First-principles data

compound	case	theory	remark	¹¹⁵In quadrupole coupling C_Q (eQV_zz/h) [MHz]	asymmetry parameter η of the electric field gradient tensor
amorphous InGaZnO4	In atom (bonded to 6 O; to 5 O without the defect; 3.64 Å from the defect) at interstitial H (charge +1; as a hydroxyl; nearest metals Zn at 2.3 Å, Zn at 2.3 Å, Zn at 2.5 Å, In at 2.6 Å and Ga at 2.9 Å)	r²SCAN	such values missed their lab check, which had only other elements; a learned potential made the glass	416	0.55